{"compound": "HgCdS2", "space_group": "#115", "method": "r2SCAN", "computed band gap [eV]": 0.62}
{"compound": "WMoCl4F2", "space_group": "Cm", "method": "r2SCAN+rVV10", "energy of formation [eV/atom]": -1.53}
{"compound": "alpha-LiGaO2", "method": "AFQMC on cohesion (with the RPA's size correction)", "cohesive energy by AFQMC [eV per atom]": 4.77, "share of the cohesive energy that comes from correlation [%]": 37}
{"compound": "inverse Heusler Mn2NiGa", "space_group": "#216", "method": "r2SCAN", "net moment [μB/atom]": 0.10}